DFT results

When C<sub>2</sub>H<sub>2</sub> on clean Co(0001) (adsorbed as the whole molecule, 1.19 per square nanometre) is calculated with vdW-DF2, the shortest bond from adsorbate C to surface Co is 2.05 angstrom.